{"formula": "monoclinic WTiV2O8", "sg": "#12", "case": "uniaxially strained by +1.5% along [100]", "xc": "PBEsol", "net magnetization [Bohr magnetons per atom]": 0.3}
{"formula": "orthorhombic barium iron niobate", "sg": "#38", "case": "ε_biax = +1.6% in the (001) plane", "xc": "r²SCAN", "net magnetization [Bohr magnetons per atom]": 0.5}
{"formula": "orthorhombic MnCoAl12", "sg": "#38", "xc": "PBE", "net magnetization [Bohr magnetons per atom]": 0.0}
{"formula": "CoRhIr2Cu2", "sg": "Pmm2", "xc": "PBEsol", "net magnetization [Bohr magnetons per atom]": 0.4}
{"formula": "monoclinic VNbO4", "sg": "#14", "xc": "r²SCAN", "net magnetization [Bohr magnetons per atom]": 0.3}
{"formula": "rhombohedral CrFeO3", "sg": "#161", "case": "ε_biax = +1% in the (0001) plane", "xc": "PBE", "net magnetization [Bohr magnetons per atom]": 0.0}
{"formula": "tetragonal CrFeZnGa", "sg": "#99", "xc": "PBE+rVV10L", "net magnetization [Bohr magnetons per atom]": 1.2}
{"formula": "K3Ca2VO6", "sg": "Fddd", "xc": "r²SCAN", "net magnetization [Bohr magnetons per atom]": 0.0}